Calculated properties

Formula	Space group	System	Theory	Remark	Result
B3 AlP	-	$\mathrm{Ge_{P}}$, defect charge -1, concentration 1e20 cm⁻³, carrier-phonon scattering not included	HSE06 (partly with r2SCAN force constants) + T-matrix and Boltzmann transport	the same calculation in r2SCAN missed its lab check on dopants that give free carriers	average defect scattering rate of 1 THz phonons from mass contrast alone 0.087 ns⁻¹; average defect scattering rate of 1.5 THz phonons from mass contrast alone 0.54 ns⁻¹; average defect scattering rate of 2 THz phonons from mass contrast alone 2.4 ns⁻¹; average defect scattering rate of 3 THz phonons from mass contrast alone 39 ns⁻¹; average defect scattering rate of 4 THz phonons from mass contrast alone 55 ns⁻¹; average defect scattering rate of 6 THz phonons from mass contrast alone 28 ns⁻¹
antimony-doped SiGe (F-43m) with a dopant concentration of 8.7×10²⁰ atoms/cm³ (3.7% of the silicon replaced)	-	non-SOC calculation, ordered alloy host at its undoped r2SCAN lattice constants, periodic neutral impurity array	HSE06 on r2SCAN geometries	not checked against measurements	VBM energy of the doped crystal relative to the pristine VBM, after alignment at the host cores -0.042 eV; spectral weight retained by the valence band edge 99 %; VBM weight on Sb 3.6 %; shift of the conduction band minimum on doping, referenced to the host atomic cores -0.084 eV; retained spectral weight at the conduction band minimum (CBM) 99 %; Sb character at the bottom of the conduction band 4.3 %
α-Al$_2$O$_3$	R-3c	($\mathrm{O_{i}}$ + $\mathrm{O_{i}}$) complex, charge +2, spin 1, about C1 symmetry, nucleus: O with 1 O at 1.38 Å and 2 Al at 1.84 to 1.85 Å, part of the defect, 2.07 Å from the atom with the most spin	r2SCAN on HSE06 geometries	in a test radical the isotropic part was over 25% off the all-electron value	¹⁷O hyperfine coupling (A$_{xx}$ + A$_{yy}$ + A$_{zz}$)/3 -38.2 MHz; axial component of the ¹⁷O hyperfine tensor, (A∥ − A$_{iso}$)/2 -20.9 MHz
acetic acid adsorbed on bare Ge(100), with buckled dimers (p(2×2))	-	associative (non-dissociative) adsorption at 0.78 nm⁻²	RPA+rSE@PBEsol//r2SCAN+rVV10	this method missed its lab check	adsorption energy E$_{ads}$ (negative = exothermic) -0.90 eV